Simulation summary

compound, case, functional, remark, result
splitting of surface-bound SiH₄ into surface-bound SiH₃ and H on the Co/Si-terminated (100) face of CoSi already carrying 3.4 CO adsorbates per square nanometer, A = 1.17 nm², rev-vdW-DF2, this method missed its lab check on clean surfaces' barriers, reverse activation energy relative to the separately adsorbed products 0.51 eV; transition-state energy relative to the gas-phase reactant -1.02 eV
"SiH₃Cl* → SiH₂Cl* + H* step on Ni/Si-terminated NiSi(111) carrying 1.9 preadsorbed N,N'-dimethylacetamidinate (Me-amd) ligands per nm²", "1.54 nm² cell, Me-amd: N,N'-dimethylacetamidinate", r²SCAN+rVV10//rev-vdW-DF2, "the same calculation in rev-vdW-DF2 missed its lab check on clean surfaces' barriers; the layer rearranges into a higher form than its reference, and a lower one may exist; the search may have missed a lower arrangement of the layer; the barrier may be too low, as DFT didn't follow the whole path; getting through the layer probably has a higher barrier", reverse activation energy relative to the separately adsorbed products 1.25 eV; transition-state energy relative to the gas-phase reactant -0.38 eV
reaction C6H6* → cyclo[CCHCHCHCHCH]* + H* on Si-terminated Mo3Si(110) precovered with 17.7 Si per nm², A = 1.35 nm², optB88-vdW//rev-vdW-DF2, the same calculation in rev-vdW-DF2 missed its lab check on clean surfaces' barriers; the surface itself rearranges; the layer rearranges into a lower form than its reference; the search may have missed a lower arrangement of the layer, reverse activation energy relative to the separately adsorbed products 1.22 eV
dissociation of adsorbed CH₃CH₂I into adsorbed CH₃CHI and H on CH₂CHCHCH₂-precovered Ru(0001) (2.0 CH₂CHCHCH₂ per nm²), A = 1.02 nm², rev-vdW-DF2, "this method missed its lab check on clean surfaces' barriers; an adsorbed state may be short-lived; only an estimate, as no saddle converged; further bonds break past the saddle; the top lies below the separated reactants or products", reverse activation energy relative to the separately adsorbed products -0.85 eV
Si₂H₆* dissociation to SiH₃SiH₂* + H* on F/Mo(110) with 7.1 F atoms/nm², A = 1.12 nm², RPBE//rev-vdW-DF2, "the layer rearranges into a higher form than its reference, and a lower one may exist; an adsorbate has partly split", reverse activation energy relative to the separately adsorbed products 0.22 eV
the reaction Si2H6* → SiH3SiH2* + H* on Si-terminated tetragonal MoSi2(112) precovered with 16.9 F per nm², 1.24 nm² cell, RPBE//rev-vdW-DF2, "the surface itself rearranges; the layer rearranges into a higher form than its reference, and a lower one may exist; the layer has a lower arrangement that the search missed; may include a further rebuilding of the surface", reverse activation energy relative to the separately adsorbed products 0.68 eV
reaction OH* → H* + O* on Si-terminated IrSi(011) (axes b < a < c) precovered with 15.3 Si per nm², A = 1.57 nm², r²SCAN+rVV10//rev-vdW-DF2, "the same calculation in rev-vdW-DF2 missed its lab check on clean surfaces' barriers; the surface itself rearranges; the barrier may be too high, as the path starts above the reactants' lowest state; the layer is metastable", reverse activation energy relative to the separately adsorbed products 1.77 eV
dissociation of adsorbed N₂H₄ into 2 adsorbed NH₂ on Ir(111) at an acac precoverage of 3.1 nm⁻², "1.61 nm² cell, acac: acetylacetonate", optB88-vdW//rev-vdW-DF2, the same calculation in rev-vdW-DF2 missed its lab check on clean surfaces' barriers; the layer rearranges into a lower form than its reference; the layer has a lower arrangement that the search missed; the search may have missed a lower arrangement of the layer, reverse activation energy relative to the separately adsorbed products 0.57 eV